r2SCAN+rVV10 predicts that tetrakis(dimethylamido)hafnium adsorbed on a full inhibitor layer of aniline (bound by aniline → C6H6N* + ½ H2; 2.7 per nm²) on bare W(110) (1.48 nm² cell) has a smallest adsorbate–inhibitor H–H separation of 2.10 Å, a h(Hf) of the precursor above the uppermost heavy atom of the unperturbed layer of 1.7 Å and a net Bader charge of the adsorbed molecule of -0.01 e. transition-state theory on optB88-vdW//r2SCAN+rVV10 gives the reaction Si-H* + HfCp(NMe2)3 → Si-Hf(C5H5)(NMe2)2* + HNMe2 (HfCp(NMe2)3 = (cyclopentadienyl)tris(dimethylamido)hafnium) on 4H-SiC(0001), with one H on each top Si atom (0.98 nm² cell, gas at 10 Pa) (remark: r2SCAN+rVV10 missed its lab check on sticking probabilities; from a constrained structure, not a true saddle; on the hexagonally stacked one of this polytype's two terraces; with estimated vibrations) an Arrhenius activation energy at 250 °C, relative to the adsorbed state of 1.80 eV, a log10 of the rate constant from the adsorbed state in s⁻¹ at 250 °C of -6.8 and a log10 of the fraction of impinging molecules that react at 250 °C of -18.4. transition-state theory on optB88-vdW//r2SCAN+rVV10 predicts that dimethylbis(methylcyclopentadienyl)hafnium adsorbed on a full inhibitor layer of aniline (bound by aniline → C6H6N* + ½ H2; 1.9 per nm²) on bare Ru(0001) surface (lateral cell area: 1.57 nm²) (remark: not checked against measurements; with estimated vibrations) has an Arrhenius desorption activation energy of the intact molecule at 250 °C of 1.01 eV, a log10[k_des,mol (s⁻¹)] at 150 °C of 6.4, a log10[k_des,mol (s⁻¹)] at 250 °C of 8.7 and a log10[k_des,mol (s⁻¹)] at 350 °C of 10.2. optB88-vdW//r2SCAN+rVV10 predicts that MoCl5 adsorbed on a full inhibitor layer of butanethiol (bound by BuSH → C4H9S* + H*; 4.4 per nm²) on clean NiSi(010) (Pnma setting, b the shortest axis) (lateral cell area: 1.13 nm²) (remark: not checked against measurements; the adsorbed precursor is ionized, so this holds only at about one per cell; the slab has a lower form) has a molecular adsorption energy (negative if bound) of -1.61 eV. optB88-vdW//r2SCAN+rVV10 predicts that HfCl4 adsorbed on a full inhibitor layer of pyridine (bound by pyridine → C5H4N* + H*; 2.0 per nm²), less one molecule per cell, on amorphous MoO3 with 4.1 OH per nm² (a model of molybdenum's native oxide) (1.46 nm² cell) (remark: not checked against measurements; a better pose may have been missed; one patch of a glass that a learned potential made) has a molecular adsorption energy (negative if bound) of -1.76 eV. transition-state theory on r2SCAN+rVV10 gives the reaction O-[C10H23Si]* + MoCl5 → O-MoCl4* + [C10H23Si]Cl at a full inhibitor layer of (dimethylamino)dimethyl(octyl)silane (bound by SiMe2(nOct)(NMe2) + H* → SiC10H23* + C2H7N; 2.8 per nm²) on amorphous SiO2 with 4.1 OH per nm² (1.45 nm² cell, gas at 10 Pa) (remark: not checked against measurements; one patch of a glass that a learned potential made; the slab has a lower form; with estimated vibrations) a log10(net TOF / s⁻¹) at 250 °C, without competing reactions of -16.5, a log10(net TOF / s⁻¹) at 400 °C, without competing reactions of -13.0 and a log10(net TOF / s⁻¹) at 550 °C, without competing reactions of -10.7. transition-state theory on optB88-vdW//r2SCAN+rVV10 gives the reaction CCTBA → Co2(CO)5(C6H10)* + CO* (CCTBA = dicobalt hexacarbonyl tert-butylacetylene) at a full inhibitor layer of aniline (bound by aniline → C6H6N* + ½ H2; 4.5 per nm²), less one molecule per cell, on TiN (100), bare (1.78 nm² supercell, gas pressure 10 Pa) (remark: not checked against measurements; with estimated vibrations) an Arrhenius activation energy at 250 °C, relative to the adsorbed state of 1.42 eV, a log10 of the rate constant from the adsorbed state in s⁻¹ at 250 °C of -0.8, a base-10 logarithm of the reverse rate coefficient in s⁻¹ at 250 °C of 12.5 and a log10 of the forward rate per site in s⁻¹ at 250 °C, ignoring the reverse reaction of -6.3. transition-state theory on ωB97M-V//r2SCAN+rVV10 predicts that (2,4-dimethylpentadienyl)(ethylcyclopentadienyl)ruthenium adsorbed on hydroxylated m-ZrO2(-111) with 4.5 × 10¹⁴ bridging OH/cm² (1.33 nm² supercell, gas pressure 10 Pa) (remark: not checked against measurements) has a log10 of the equilibrium fractional coverage by the intact molecule at 250 °C, ignoring reactions of -4.0. r2SCAN+rVV10 predicts that the reaction Si-H* + MoOCl4 → Si-Cl* + MoHOCl3 on Si(100)-2×1:H, with a single H on every dimer atom (lateral cell area: 1.18 nm²) has a d_TS(Mo–Cl) of the bond cleaved in the reaction of 2.82 Å and a zero-point energy correction to the transition-state energy relative to the separated reactants of -0.02 eV. transition-state theory on r2SCAN+rVV10 gives isopropoxodimethylaluminium adsorbed on a full inhibitor layer of acetylacetone (enol) (bound by Hacac → C5H7O2* + ½ H2; 2.7 per nm²) on bare Cu(111) (1.48 nm² cell) (remark: not checked against measurements; the inhibitors move aside, over an unknown barrier; with estimated vibrations) a log10[k_des,mol (s⁻¹)] at 150 °C of 3.8, a log10[k_des,mol (s⁻¹)] at 250 °C of 6.7 and a log10[k_des,mol (s⁻¹)] at 350 °C of 8.6. transition-state theory on HSE06-D3(BJ)//r2SCAN+rVV10 predicts that the reaction O-[C3H9Si]* + HfCl4 → O-HfCl3* + [C3H9Si]Cl at a full inhibitor layer of (dimethylamino)trimethylsilane (bound by SiMe3(NMe2) + H* → SiC3H9* + C2H7N; 2.8 per nm²) on native cobalt oxide, modelled as wurtzite CoO(0001) with 5.7 bridging OH/nm² (1.40 nm² supercell, gas pressure 10 Pa) (remark: not checked against measurements; other bonds change too; with estimated vibrations) has a log10(net TOF / s⁻¹) at 150 °C, without competing reactions of -9.6, a log10(net TOF / s⁻¹) at 250 °C, without competing reactions of -8.3 and a log10(net TOF / s⁻¹) at 350 °C, without competing reactions of -7.3. transition-state theory on rev-vdW-DF2//r2SCAN+rVV10 predicts that the reaction C5H7O2* + H2O → Hacac + OH* at a full inhibitor layer of acetylacetone (enol) (bound by Hacac → C5H7O2* + H*; 2.6 per nm²) on bare TiSi2 (C54) (001) (1.57 nm² supercell, gas pressure 10 Pa) (remark: r2SCAN+rVV10 missed its lab check on layers' densities and losses; the slab has a lower form) has a log10 of the fraction of impinging molecules that react at 250 °C of -10.4. transition-state theory on rev-vdW-DF2//r2SCAN+rVV10 predicts that the reaction O-H* + Ru(tmm)(CO)3 → O-Ru(CO)3(tmm·H)* (Ru(tmm)(CO)3 = tricarbonyl(trimethylenemethane)ruthenium) at a full inhibitor layer of aniline (bound by aniline + OH* → C6H6N* + H2O; 4.3 per nm²), less one molecule per cell, on OH-terminated amorphous InGaZnO4 (6.9 OH nm⁻²) (1.16 nm² supercell, gas pressure 10 Pa) (remark: not checked against measurements; one patch of a glass that a learned potential made; other bonds change too; the slab has a lower form; with estimated vibrations) has a base-10 logarithm of the reverse rate coefficient in s⁻¹ at 250 °C of 3.7. transition-state theory on r2SCAN+rVV10 gives aniline adsorbed on unpassivated (111)-oriented CoSi2 with a terminal Si-Co-Si trilayer (lateral cell area: 1.10 nm²) (remark: not checked against measurements) an Arrhenius desorption activation energy of the intact molecule at 250 °C of 1.17 eV, a log10 of the pre-exponential factor for molecular desorption in s⁻¹ at 250 °C of 17.8, a log10[k_des,mol (s⁻¹)] at 150 °C of 3.9, a log10[k_des,mol (s⁻¹)] at 250 °C of 6.5, a log10[k_des,mol (s⁻¹)] at 350 °C of 8.3 and a log10[k_des,mol (s⁻¹)] at 450 °C of 9.6. transition-state theory on ωB97M-V//r2SCAN+rVV10 gives the reaction [C8H17O3P]H* + HfCp(NMe2)3 → [C8H17O3P]Hf(C5H5)(NMe2)2* + HNMe2 (HfCp(NMe2)3 = (cyclopentadienyl)tris(dimethylamido)hafnium) at a full inhibitor layer of octylphosphonic acid (bound by OctPO3H2 + OH* → PC8H17O3* + H* + H2O; 5.0 per nm²), less one molecule per cell, on OH-terminated amorphous HfO2 (6.7 OH nm⁻²) (1.19 nm² supercell, gas pressure 10 Pa) (remark: not checked against measurements; from a constrained structure, not a true saddle; one patch of a glass that a learned potential made; the reference layer relaxed to a lower form; with estimated vibrations) an Arrhenius activation energy at 250 °C, relative to the adsorbed state of 4.33 eV, a log10 of the rate constant from the adsorbed state in s⁻¹ at 250 °C of -33.6 and a log10 of the fraction of impinging molecules that react at 250 °C of -45.4. transition-state theory on rev-vdW-DF2//r2SCAN+rVV10 gives the reaction [C6H12BO2]* + MoO2Cl2 → Cl* + [C6H12BO2]MoO2Cl* at a full inhibitor layer of pinacolborane (bound by HBpin → BC6H12O2* + ½ H2; 2.6 per nm²) on bare Mo(110) surface (1.54 nm² supercell, gas pressure 10 Pa) (remark: not checked against measurements; from a constrained structure, not a true saddle; the top may be a constrained point on the way into the layer; with estimated vibrations) a base-10 logarithm of the reverse rate coefficient in s⁻¹ at 400 °C of -16.6 and a log10 of the fraction of impinging molecules that react at 400 °C of -9.2. transition-state theory on rev-vdW-DF2//r2SCAN+rVV10 predicts that the reaction N-H* + MoCl5 → N-MoCl4* + HCl at a full inhibitor layer of phenol (bound by phenol → C6H5O* + H*; 1.7 per nm²), less one molecule per cell, on amorphous Si3N4 with 4.3 NH2 and 4.3 NH per nm² (1.16 nm² cell, gas at 10 Pa) (remark: not checked against measurements; its edge-sharing tetrahedra may be unusually reactive; its electronic state is in doubt; one patch of a glass that a learned potential made; the slab has a lower form; with estimated vibrations) has a log10(net TOF / s⁻¹) at 250 °C, without competing reactions of 4.0, a log10(net TOF / s⁻¹) at 400 °C, without competing reactions of 3.1 and a log10(net TOF / s⁻¹) at 550 °C, without competing reactions of 2.2. transition-state theory on optB88-vdW//r2SCAN+rVV10 (no better than guessing on published processes) gives the initial uptake of tetrakis(tert-butoxo)hafnium with no inhibitor on bare Cu(111) vs. a-InGaZnO4 (6.9 OH/nm²) (precursor pressure of 10 Pa) (remark: r2SCAN+rVV10 missed its lab check on sticking probabilities; first steps on ideal surfaces, not a film's selectivity; one patch of a glass that a learned potential made; the limits are for a further step that takes 1 s or no time; the slab has a lower form; this approach missed its lab check on selectivity; uptake on InGaZnO4 may be too high) a lower limit of log10 of the uptake-rate ratio Cu(111)/InGaZnO4 at 250 °C of -4.0, a lower limit of log10 of the uptake-rate ratio Cu(111)/InGaZnO4 at 350 °C of -6.5, an upper end of the range of log10(rate on Cu(111) / rate on InGaZnO4) for uptake at 250 °C of -1.0 and an upper end of the range of log10(rate on Cu(111) / rate on InGaZnO4) for uptake at 350 °C of -2.1. HSE06-D3(BJ)//r2SCAN+rVV10 gives H2 adsorbed on amorphous Ta2O5 with 4.7 OH nm⁻² after the reaction O-H* + MoOCl4 → O-MoOCl3* + HCl (lateral cell area: 1.27 nm²) (remark: not checked against measurements; one patch of a glass that a learned potential made; the precursor's own reaction is doubtful; the slab has a lower form) a molecular adsorption energy (negative if bound) of -0.11 eV. transition-state theory on optB88-vdW//r2SCAN+rVV10 gives the reaction RuCp2 → Ru(C5H5)* + C5H5* (RuCp2 = bis(cyclopentadienyl)ruthenium) on Al2O3 (amorphous, bare surface) (1.11 nm² supercell, gas pressure 10 Pa) (remark: r2SCAN+rVV10 missed its lab check on sticking probabilities; a lower path may exist; includes a rearrangement of the surface; one patch of a glass that a learned potential made) an Arrhenius activation energy at 250 °C, relative to the adsorbed state of 2.48 eV, a log10 of the rate constant from the adsorbed state in s⁻¹ at 250 °C of -9.9 and a log10 of the forward rate per site in s⁻¹ at 250 °C, ignoring the reverse reaction of -11.0. r2SCAN+rVV10 gives the reaction C4H12NSi* → CH3* + C3H9NSi* at a full inhibitor layer of (dimethylamino)trimethylsilane (bound by SiMe3(NMe2) → SiC4H12N* + CH3*; 1.1 per nm²) on bare WC(0001), ending in W (0.88 nm² cell) (remark: this method missed its lab check on layers' densities and losses) a reaction barrier of 0.99 eV. transition-state theory on HSE06-D3(BJ)//r2SCAN+rVV10 predicts that the reaction O-H* + MoF6 → O-MoF5* + HF on Si0.5Ge0.5(100) terminated with OH on the Si atom and H on the Ge atom of every dimer, on alternate sides of the row (1.22 nm² supercell, gas pressure 10 Pa) (remark: r2SCAN+rVV10 missed its lab check on sticking probabilities; its electronic state is in doubt; one random arrangement of the alloy) has a base-10 logarithm of the reverse rate coefficient in s⁻¹ at 250 °C of 4.8. transition-state theory on rev-vdW-DF2//r2SCAN+rVV10 gives the reaction O-H* + HfCl4 → O-HfCl3* + HCl at a full inhibitor layer of butanethiol (bound by BuSH + OH* → C4H9S* + H2O; 5.8 per nm²) on (0001) facet of hexagonal La2O3 bearing 10.0 hydroxyl (OH) groups per square nanometer (1.20 nm² supercell, gas pressure 10 Pa) (remark: not checked against measurements; a higher saddle may lie on the way; from a constrained structure, not a true saddle; other bonds change too; the slab has a lower form; the surface has many forms, and lower ones may exist; with estimated vibrations) a log10(net TOF / s⁻¹) at 150 °C, without competing reactions of -24.6, a log10(net TOF / s⁻¹) at 250 °C, without competing reactions of -20.0 and a log10(net TOF / s⁻¹) at 350 °C, without competing reactions of -16.8. transition-state theory on optB88-vdW//r2SCAN+rVV10 gives the reaction [C6H5N]H* + MoO2Cl2 → [C6H5N]MoO2Cl* + HCl at a full inhibitor layer of aniline (bound by aniline → C6H6N* + ½ H2; 3.9 per nm²) on bare cubic-phase TaN(100) with a distortion (1.54 nm² supercell, gas pressure 10 Pa) (remark: not checked against measurements; from a constrained structure, not a true saddle; its electronic state is in doubt; the adsorbed precursor is ionized, so this holds only at about one per cell; the ideal slab's distortion is peculiar to this cell; with estimated vibrations) a log10 of the rate constant from the adsorbed state in s⁻¹ at 400 °C of -10.6. transition-state theory on HSE06-D3(BJ)//r2SCAN+rVV10 (no better than guessing on published processes) gives the initial uptake of MoO2Cl2 with no inhibitor on Ge(100)-(2×1) with H-Ge-Ge-H dimers versus OH-terminated amorphous HfO2 (6.7 groups/nm²) (precursor pressure of 10 Pa) (remark: r2SCAN+rVV10 missed its lab check on sticking probabilities; first steps on ideal surfaces, not a film's selectivity; one patch of a glass that a learned potential made; the limits are for a further step that takes 1 s or no time; this approach missed its lab check on selectivity) a log10(uptake rate on H-terminated Ge / uptake rate on HfO2) at 250 °C (lower bound) of -8.0, a log10(uptake rate on H-terminated Ge / uptake rate on HfO2) at 400 °C (lower bound) of -7.0, an upper bound of log₁₀ of the uptake rate on hydrogen-terminated germanium relative to HfO2 at 250 °C of -6.3 and an upper bound of log₁₀ of the uptake rate on hydrogen-terminated germanium relative to HfO2 at 400 °C of -5.8. RPBE//r2SCAN+rVV10 gives the reaction MoCl5 → MoCl4* + Cl* on bare β-Mo2N(001) (lateral cell area: 1.44 nm²) (remark: not checked against measurements; its electronic state is in doubt; r2SCAN+rVV10's magnetism here may be an artefact; the slab has a lower form) an adsorbed-product state energy with respect to the isolated reactants (with annealing of the surface) of -4.62 eV. HSE06-D3(BJ)//r2SCAN+rVV10 gives the reaction Mo(PhEt)* + H2 → Mo(H2)* + PhEt (with the co-reactant's H-H bond parted) on AlN(0001), with NH2 on three in four of the top Al atoms and NH3 on the rest, carrying the product of Mo(PhEt)2 → Mo(PhEt)* + PhEt (lateral cell area: 1.00 nm²) (remark: not checked against measurements; a lower path may exist; from a constrained structure, not a true saddle; its electronic state is in doubt; the polar slab has an unscreened field; the precursor's own reaction is doubtful) an activation energy from the adsorbed state of 0.61 eV and an E_TS relative to the separated reactants of 0.52 eV. rev-vdW-DF2//r2SCAN+rVV10 gives the reaction Ru(tmm)(CO)3 → Ru(tmm)(CO)2* + CO (Ru(tmm)(CO)3 = tricarbonyl(trimethylenemethane)ruthenium) at a full inhibitor layer of 3-hexyne (bound by hexyne + H* → C6H11*; 2.7 per nm²), less one molecule per cell, on native oxide of tungsten, modeled as amorphous WO3 with 4.1 OH per nm² (lateral cell area: 1.46 nm²) (remark: not checked against measurements; one patch of a glass that a learned potential made) a reaction energy to the adsorbed products, relative to the separated reactants of 1.01 eV and an overall reaction energy, separated reactants to separated products of 1.02 eV. transition-state theory on r2SCAN+rVV10 predicts that MoO2Cl2 adsorbed on a full inhibitor layer of pyridine (bound by pyridine → C5H4N* + ½ H2; 4.2 per nm²) on bare Pt(111) (1.67 nm² cell, gas at 10 Pa) (remark: not checked against measurements; the adsorbed precursor is ionized, so this holds only at about one per cell; with estimated vibrations) has a log10 of the equilibrium fractional coverage by the intact molecule at 400 °C, ignoring reactions of -6.1. transition-state theory on rev-vdW-DF2//r2SCAN+rVV10 predicts that the reaction RuCp2 → C10H9Ru* + H* (by C-H scission; RuCp2 = bis(cyclopentadienyl)ruthenium) on disordered RuO2 layer on Ru(0001), with 3.8 OH per nm² (a model of ruthenium's native oxide) (1.57 nm² cell, gas at 10 Pa) (remark: this method missed its lab check on sticking probabilities; a higher saddle may lie on the way; a lower path may exist; its electronic state is in doubt; one patch of a glass that a learned potential made; with estimated vibrations) has a log10 of the rate constant from the adsorbed state in s⁻¹ at 250 °C of -5.5. optB88-vdW//r2SCAN+rVV10 gives H2 adsorbed on Cu2O(100) with 5.6 bridging OH per nm² (a model of copper's native oxide), carrying the product of O-H* + Mo(MeCp)(CO)2(NO) → O-Mo(CO)2(NO)* + MeCpH (lateral cell area: 1.43 nm²) (remark: not checked against measurements) a molecular adsorption energy (negative if bound) of -0.10 eV.